GaAlNP [#160]
functional: r2SCAN+D3(BJ)
remark: doubtful: it includes the strain energy of another functional's geometry
formation energy: -0.50 eV atom⁻¹

InGaO3 [#155]
functional: PBEsol+D3(BJ)
formation energy: -1.80 eV atom⁻¹

KNa2AsO4 [I-42m]
functional: LDA
remark: doubtful: it includes the strain energy of another functional's geometry
formation energy: -1.92 eV atom⁻¹

WTiO4 [#31]
functional: PBEsol
formation energy: -2.53 eV atom⁻¹